Computed values

HfO2 (space group Pca21), C on O's site next to Mg on Hf's site, charge +4, at a 4-fold site of O, C1 symmetry by r2SCAN meta-GGA => interatomic distance d_C–O from the defect C, averaged over 3 adjacent O atoms 1.289 angstrom, interatomic distance d_Mg–O from the defect Mg, averaged over 3 adjacent O atoms 1.912 angstrom, total spin magnetic moment 0 μB
sapphire (Al₂O₃), C_Al-V_Al associate, charge +2, C1 but nearly C3 symmetry by PBEsol at r2SCAN's lattice (remark: the ground state's spin is unsure) => interatomic distance d_C–O from the defect C, averaged over 3 adjacent O atoms 1.293 angstrom